DFT results

We ran rev-vdW-DF2 on NH2NH adsorbed on Ru(0001) precovered with 2.5 acac per nm² (1.59 nm² cell, acac: acetylacetonate) (remark: this method missed its lab check on clean surfaces) and found that its formation energy w.r.t. NH$_3$(g) + H$_2$(g) is 0.60 eV. When H interstitial near the Si$_3$N$_4$–Si(001) interface (1.3 Å into the amorphous Si3N4 from interface 2, bonded to 1 N at charge +1, bonded to 1 Si at charge -1, Fermi level at the VBM of Si, against H2 molecules) is calculated with HISS (remark: one site in one model; a lower state of another sort isn't counted; the defect moves or rebonds away from this site; not checked against measurements), the formation energy of the 0 charge state is 1.62 eV. We ran HISS on interstitial H$_2$ in a-InGaZnO$_4$ (void-adjacent site average, E$_F$ = E$_{CBM}$, vs. H$_2$(g)) (remark: a learned potential made the glass; not checked against measurements) and found that its E$_f$(intact H$_2$, q = 0) is 0.14 eV. We ran HSE06 (relaxed in HSE06) on a single N-for-O substitution in an amorphous oxide with cation composition In:Ga:Zn = 4:1:1 (Fermi level at E$_c$, reference states 1/2 N$_2$ and 1/2 O$_2$, first shell of the O site before defect formation: Ga 1.98 Å, Zn 2.05 Å, In 2.11 Å, In 2.21 Å) (remark: a learned potential made the glass; not checked against measurements, and a related check on crystals missed; one site in one model; may include the glass's own relaxation) and found that its energy required to form the defect in charge state 0 is 4.99 eV and its energy required to form the defect in charge state -1 is 3.96 eV. When the CF$_3$C(O)CO adsorbate on Rh(211) is calculated with optB88-vdW//rev-vdW-DF2 (remark: the same calculation in rev-vdW-DF2 missed its lab check), the formation energy ΔE$_f$ with respect to gaseous H$_2$O, CH$_4$, HF and H$_2$ is 4.92 eV. When missing oxygen atom in amorphous In-Ga-Zn oxide with In, Ga and Zn in the atomic ratio 3:2:1 (3 sites averaged, 2 In and 1 Ga around the O site, E$_F$ at the conduction band minimum, chemical potential referenced to ½O$_2$) is calculated with HSE06 (remark: a learned potential made the glass; not checked against measurements; some of its traps are shallow in r2SCAN, and may ionise in a larger cell), the energy required to form the defect in charge state 0 is 3.26 eV. When self-localized holes in the peroxide configuration (q = +2) in an amorphous In-Zn-O network with 1 In to every 3 Zn (on atoms within a few Å of an O site at the top of the valence band, originally bonded to Zn at 1.90 Å, Zn at 1.92 Å, Zn at 2.01 Å, Zn at 2.06 Å, Fermi level at the conduction band minimum, against the perfect film) is calculated with HSE06 (remark: a learned potential made the glass; not checked against measurements, and a related check on crystals missed; one site in one model), the energy required to form the defect in charge state +2 is 3.07 eV. We ran rev-vdW-DF2 on CH$_3$N(CH$_3$)CH$_2$CHN(CH$_3$)CH$_3$ on the Si-terminated (111) surface of NiSi$_2$ (remark: this method missed its lab check) and found that its formation energy (gas-phase references: CH$_4$, NH$_3$, H$_2$) is 4.74 eV.